Relaxed structures from a DFT study of the etch step COF2(g) → COF (on 1 O and 1 Ti) + F (on 1 Ti) (COF2 breaking its C-F bond) on bare anatase TiO2(001)

They can include metastable forms and reference structures, such as a clean host or a free molecule. Learned potentials proposed many of the starting structures, and made any amorphous part.

A slab (CF2O73Ti36), relaxed in r2SCAN+rVV10 with the first 54 atoms held:
112
Lattice="11.3252 0 0 0 11.3252 0 0 0 25" pbc="T T F"
O 3.769 2.027 6
O 7.544 2.027 6
O 11.319 2.027 6
O 3.769 5.802 6
O 7.544 5.802 6
O 11.319 5.802 6
O 3.769 9.577 6
O 7.544 9.577 6
O 11.319 9.577 6
Ti 3.769 3.681 6.552
Ti 7.544 3.681 6.552
Ti 11.319 3.681 6.552
Ti 3.769 7.456 6.552
Ti 7.544 7.456 6.552
Ti 11.319 7.456 6.552
Ti 3.769 11.231 6.552
Ti 7.544 11.231 6.552
Ti 11.319 11.231 6.552
O 1.882 0.134 6.915
O 5.657 0.134 6.915
O 9.432 0.134 6.915
O 1.882 3.909 6.915
O 5.657 3.909 6.915
O 9.432 3.909 6.915
O 1.882 7.684 6.915
O 5.657 7.684 6.915
O 9.432 7.684 6.915
O 3.769 3.637 8.476
O 7.544 3.637 8.476
O 11.319 3.637 8.476
O 3.769 7.412 8.476
O 7.544 7.412 8.476
O 11.319 7.412 8.476
O 3.769 11.187 8.476
O 7.544 11.187 8.476
O 11.319 11.187 8.476
Ti 1.881 3.761 8.87
Ti 5.657 3.761 8.87
Ti 9.432 3.761 8.87
Ti 1.881 7.536 8.87
Ti 5.657 7.536 8.87
Ti 9.432 7.536 8.87
Ti 1.881 11.311 8.87
Ti 5.657 11.311 8.87
Ti 9.432 11.311 8.87
O 1.881 1.839 9.29
O 5.657 1.839 9.29
O 9.432 1.839 9.29
O 1.881 5.614 9.29
O 5.657 5.614 9.29
O 9.432 5.614 9.29
O 1.881 9.389 9.29
O 5.657 9.389 9.29
O 9.432 9.389 9.29
O 1.949 3.731 10.871
O 5.585 3.73 10.872
O 9.437 3.727 10.86
O 1.876 7.505 10.854
O 5.664 7.507 10.851
O 9.431 7.498 10.858
O 1.853 11.276 10.853
O 5.687 11.275 10.852
O 9.43 11.282 10.859
Ti 1.915 1.862 11.284
Ti 5.624 1.862 11.281
Ti 9.433 1.878 11.29
Ti 1.911 5.636 11.282
Ti 5.629 5.638 11.281
Ti 9.432 5.65 11.285
Ti 1.853 9.412 11.252
Ti 5.685 9.412 11.252
Ti 9.432 9.428 11.269
O 3.769 9.375 11.634
O 3.768 1.685 11.688
O 0.009 1.774 11.68
O 7.531 1.78 11.676
O 0.007 5.528 11.676
O 7.534 5.517 11.672
O 3.768 5.685 11.711
O 7.553 9.299 11.661
O 11.31 9.301 11.658
O 1.925 1.945 13.248
O 5.616 1.931 13.24
O 9.429 1.97 13.241
O 5.641 5.811 13.237
O 9.429 5.774 13.238
O 1.88 9.515 13.203
O 5.658 9.511 13.205
O 9.432 9.558 13.227
O 1.904 5.776 13.254
Ti 3.769 9.461 13.524
Ti 0.008 1.767 13.595
Ti 7.53 1.765 13.593
Ti 0.001 5.538 13.589
Ti 7.535 5.546 13.588
Ti 7.553 9.328 13.594
Ti 11.311 9.331 13.594
Ti 3.771 1.56 13.702
Ti 3.771 6.044 13.69
O 0.008 0.102 14.128
O 7.53 0.1 14.125
O 7.517 3.879 14.102
O 11.311 3.868 14.074
O 7.55 7.677 14.138
O 11.315 7.68 14.135
O 3.764 7.756 14.233
O 3.77 11.189 14.23
O 3.804 4.896 15.099
O 3.774 2.634 15.189
C 3.459 3.79 15.784
F 2.111 3.82 16.034
F 4.054 3.834 17.004

A slab (CF2O73Ti36), relaxed in r2SCAN+rVV10 with the first 54 atoms held:
112
Lattice="11.3252 0 0 0 11.3252 0 0 0 25" pbc="T T F"
O 3.769 2.027 6
O 7.544 2.027 6
O 11.319 2.027 6
O 3.769 5.802 6
O 7.544 5.802 6
O 11.319 5.802 6
O 3.769 9.577 6
O 7.544 9.577 6
O 11.319 9.577 6
Ti 3.769 3.681 6.552
Ti 7.544 3.681 6.552
Ti 11.319 3.681 6.552
Ti 3.769 7.456 6.552
Ti 7.544 7.456 6.552
Ti 11.319 7.456 6.552
Ti 3.769 11.231 6.552
Ti 7.544 11.231 6.552
Ti 11.319 11.231 6.552
O 1.882 0.134 6.915
O 5.657 0.134 6.915
O 9.432 0.134 6.915
O 1.882 3.909 6.915
O 5.657 3.909 6.915
O 9.432 3.909 6.915
O 1.882 7.684 6.915
O 5.657 7.684 6.915
O 9.432 7.684 6.915
O 3.769 3.637 8.476
O 7.544 3.637 8.476
O 11.319 3.637 8.476
O 3.769 7.412 8.476
O 7.544 7.412 8.476
O 11.319 7.412 8.476
O 3.769 11.187 8.476
O 7.544 11.187 8.476
O 11.319 11.187 8.476
Ti 1.881 3.761 8.87
Ti 5.657 3.761 8.87
Ti 9.432 3.761 8.87
Ti 1.881 7.536 8.87
Ti 5.657 7.536 8.87
Ti 9.432 7.536 8.87
Ti 1.881 11.311 8.87
Ti 5.657 11.311 8.87
Ti 9.432 11.311 8.87
O 1.881 1.839 9.29
O 5.657 1.839 9.29
O 9.432 1.839 9.29
O 1.881 5.614 9.29
O 5.657 5.614 9.29
O 9.432 5.614 9.29
O 1.881 9.389 9.29
O 5.657 9.389 9.29
O 9.432 9.389 9.29
O 1.954 3.731 10.872
O 5.59 3.73 10.872
O 9.428 3.727 10.86
O 1.874 7.507 10.851
O 5.663 7.506 10.854
O 9.434 7.498 10.858
O 1.854 11.276 10.852
O 5.686 11.276 10.852
O 9.433 11.282 10.859
Ti 1.917 1.862 11.282
Ti 5.624 1.861 11.283
Ti 9.432 1.877 11.29
Ti 1.908 5.638 11.281
Ti 5.629 5.636 11.283
Ti 9.432 5.649 11.285
Ti 1.854 9.412 11.252
Ti 5.686 9.412 11.252
Ti 9.432 9.428 11.269
O 3.77 9.374 11.634
O 3.771 1.686 11.689
O 0.009 1.779 11.678
O 7.531 1.774 11.681
O 0.004 5.516 11.673
O 7.532 5.528 11.676
O 3.77 5.686 11.71
O 7.554 9.3 11.659
O 11.31 9.3 11.66
O 1.924 1.933 13.242
O 5.615 1.942 13.248
O 9.435 1.972 13.241
O 1.896 5.813 13.236
O 9.434 5.773 13.239
O 1.88 9.512 13.205
O 5.659 9.517 13.203
O 9.432 9.558 13.227
O 5.635 5.777 13.252
Ti 3.77 9.461 13.523
Ti 0.009 1.765 13.593
Ti 7.531 1.766 13.595
Ti 0.003 5.546 13.59
Ti 7.538 5.538 13.592
Ti 7.552 9.329 13.594
Ti 11.311 9.329 13.593
Ti 3.769 1.561 13.705
Ti 3.767 6.045 13.685
O 0.008 0.101 14.126
O 7.532 0.101 14.128
O 0.023 3.881 14.105
O 7.549 3.869 14.078
O 7.547 7.678 14.135
O 11.313 7.678 14.138
O 3.775 7.758 14.232
O 3.769 11.19 14.232
O 3.733 4.897 15.092
O 3.771 2.636 15.191
C 4.062 3.795 15.79
F 5.403 3.835 16.078
F 3.431 3.842 16.991

A slab (CF2O73Ti36), relaxed in r2SCAN+rVV10 with the first 54 atoms held:
112
Lattice="11.3252 0 0 0 11.3252 0 0 0 25" pbc="T T F"
O 3.769 2.027 6
O 7.544 2.027 6
O 11.319 2.027 6
O 3.769 5.802 6
O 7.544 5.802 6
O 11.319 5.802 6
O 3.769 9.577 6
O 7.544 9.577 6
O 11.319 9.577 6
Ti 3.769 3.681 6.552
Ti 7.544 3.681 6.552
Ti 11.319 3.681 6.552
Ti 3.769 7.456 6.552
Ti 7.544 7.456 6.552
Ti 11.319 7.456 6.552
Ti 3.769 11.231 6.552
Ti 7.544 11.231 6.552
Ti 11.319 11.231 6.552
O 1.882 0.134 6.915
O 5.657 0.134 6.915
O 9.432 0.134 6.915
O 1.882 3.909 6.915
O 5.657 3.909 6.915
O 9.432 3.909 6.915
O 1.882 7.684 6.915
O 5.657 7.684 6.915
O 9.432 7.684 6.915
O 3.769 3.637 8.476
O 7.544 3.637 8.476
O 11.319 3.637 8.476
O 3.769 7.412 8.476
O 7.544 7.412 8.476
O 11.319 7.412 8.476
O 3.769 11.187 8.476
O 7.544 11.187 8.476
O 11.319 11.187 8.476
Ti 1.881 3.761 8.87
Ti 5.657 3.761 8.87
Ti 9.432 3.761 8.87
Ti 1.881 7.536 8.87
Ti 5.657 7.536 8.87
Ti 9.432 7.536 8.87
Ti 1.881 11.311 8.87
Ti 5.657 11.311 8.87
Ti 9.432 11.311 8.87
O 1.881 1.839 9.29
O 5.657 1.839 9.29
O 9.432 1.839 9.29
O 1.881 5.614 9.29
O 5.657 5.614 9.29
O 9.432 5.614 9.29
O 1.881 9.389 9.29
O 5.657 9.389 9.29
O 9.432 9.389 9.29
O 1.886 3.726 10.857
O 5.66 3.725 10.857
O 9.435 3.726 10.857
O 1.895 7.502 10.855
O 5.661 7.502 10.857
O 9.426 7.502 10.855
O 1.877 11.278 10.859
O 5.661 11.277 10.857
O 9.442 11.278 10.858
Ti 1.884 1.875 11.277
Ti 5.66 1.875 11.277
Ti 9.434 1.876 11.276
Ti 1.888 5.651 11.274
Ti 5.661 5.65 11.275
Ti 9.433 5.652 11.274
Ti 1.888 9.424 11.275
Ti 5.661 9.426 11.276
Ti 9.432 9.425 11.274
O 3.77 1.746 11.672
O 7.548 1.748 11.671
O 11.322 1.763 11.677
O 3.775 5.517 11.667
O 7.546 5.517 11.667
O 11.323 5.533 11.658
O 3.774 9.301 11.668
O 7.548 9.301 11.67
O 11.323 9.283 11.662
O 1.882 2.021 13.239
O 5.659 2.02 13.233
O 9.437 2.015 13.237
O 1.889 5.801 13.225
O 5.66 5.797 13.231
O 9.432 5.801 13.225
O 1.885 9.56 13.229
O 5.66 9.573 13.232
O 9.436 9.565 13.229
Ti 3.771 1.792 13.595
Ti 7.547 1.791 13.596
Ti 11.32 1.798 13.597
Ti 3.773 5.565 13.591
Ti 7.548 5.566 13.591
Ti 11.323 5.577 13.581
Ti 3.774 9.34 13.593
Ti 7.548 9.342 13.597
Ti 11.322 9.325 13.58
O 0.011 0.112 14.109
O 7.548 0.138 14.143
O -0.001 3.922 14.117
O 3.771 3.913 14.146
O 7.549 3.914 14.146
O 3.776 7.688 14.145
O 7.545 7.688 14.143
O 11.323 7.674 14.143
O 3.766 0.14 14.151
F 11.03 1.818 16.13
C 11.172 0.55 16.56
F 1.131 0.331 16.688
O 10.294 11.166 16.863
